Simulation summary

r2SCAN run on InCa in Pm-3m, No. 221, same cell size and shape as CaLi finished: average nearest-neighbor distance = 3.468 angstrom, average distance from the In site to its 8 nearest neighbors = 3.468 angstrom